## VGe2 (space group P6222), on the lattice of TiGe2
DFT (r2SCAN) results
remark: doubtful
spin polarization near the Fermi level: 20.06 %
maximum local spin moment: 0.894 Bohr magnetons

## ZnCd3As8 (space group P-3m1, #164)
MACE-MPA-0 (machine-learned potential) results
mean atomic volume: 22.4 Å^3/atom

## Sc3In3Ga2N8 (space group P2/m), -2.4% biaxial strain in the (010) plane
DFT (PBEsol) results
mean atomic volume: 10.9 Å^3/atom

## GaSi3C3N (space group Pm)
hybrid DFT (HSE06) results
computed direct gap Eg,dir: 4.242 eV

## CoZnSi (space group P21/m, #11), at the lattice parameters of CoAlSi
DFT (PBEsol) results
average distance from each atom to its closest neighbor: 2.298 Å
Zn-site bond length averaged over the 10 nearest neighbours: 2.638 Å

## BaSnO3 (space group Imma, #74)
DFT (r2SCAN) results
formation enthalpy: -2.46 eV atom⁻¹

## ZrAuAl (space group P63/mmc, #194), [11-20] axis strained uniaxially by +1.5%
LAK results
electronic DOS in a window of about ±0.2 eV centered on the Fermi energy: 0.726 states/eV per atom

## EuGe2-type BaSi2, pressure: 2 GPa
MS2 results
electronic DOS in a window of about ±0.2 eV centered on the Fermi energy: 0.278 states/eV per atom

## TeOSe (space group P21/m, #11)
HSE06+D3(BJ) results
computed VBM–CBM gap: 1.82 eV

## RbAuSe (space group Cmcm, #63)
MS2 results
CBM effective mass: 0.38 m₀

## In2GaAuO6 (space group P-1, #2), at the lattice parameters of ScIn2AuO6
DFT (r2SCAN) results
average electronic part of the relative permittivity: 5.635
n∞ (orientational average): 2.374

## HfPtZn4 (space group P6/mmm, #191)
DFT (r2SCAN) results
ρ0λ along c: 12.99 10⁻¹⁶ Ω m²

## Ga2Al2PAs3 (space group Fmm2, #42)
MS1 results
mean atomic volume: 22.5 Å^3/atom

## wurtzite InN (space group P63mc, #186), +4.5% [1-100]/[0001] shear strain
PET-OMAD-S (machine-learned potential) results
lowest zone-center optical phonon frequency (negative if imaginary): 80.34 cm⁻¹

## V2PdSi2 (space group Immm)
hybrid DFT (HSE06) results
formation enthalpy: -0.50 eV atom⁻¹

## GaAl3N4 (space group C2/m, #12), under biaxial strain of -1% in the (001) plane
DFT (PBEsol) results
remark: without LO-TO splitting
highest optical phonon frequency at Γ: 731 cm⁻¹

## BaSr3Mg2Sb2As2 (space group Cm, #8)
DFT-LDA results
formation enthalpy: -1.03 eV atom⁻¹

## Rb3YCl6 (space group R-3, #148)
r2SCAN+rVV10 results
remark: doubtful
directional harmonic mean hole mass ⟨1/mh*⟩⁻¹: 4.877 m₀

## ZnSiAs2 (space group Pna21, #33)
DFT (r2SCAN) results
ρ: 4.701 g/cm3
average distance from each atom to its closest neighbor: 2.375 Å
a-axis lattice constant: 6.741 Å
cell length b: 7.886 Å
lattice parameter c: 6.466 Å
As-site bond length averaged over the 2 nearest neighbours: 2.363 Å
experiment: ZnSiAs2 (chalcopyrite, I-42d): density = 4.7 g/cm³

## PbSi3 (space group P-6m2, #187)
DFT (r2SCAN) results
lowest zone-center optical phonon frequency (negative if imaginary): 36.22 cm⁻¹

## Na2HgBr4 (space group Cmmm, #65)
DFT (PBEsol) results
CBM effective mass: 0.38 m₀

## Be3HgS2Se2 (space group Fmm2, #42)
PET-MAD-S 1.6 (machine-learned potential) results
shear sound speed (polycrystalline): 2.878 km s⁻¹
Debye temperature (elastic): 362.1 K

## WTiSi3C5 (space group P3m1, #156)
HISS results
computed VBM–CBM gap: 0.00 eV

## BaCaAu2AsP (space group C2/m, #12)
vdW-DF-C09 results
remark: doubtful: it includes the strain energy of another functional's geometry
formation enthalpy: -0.93 eV atom⁻¹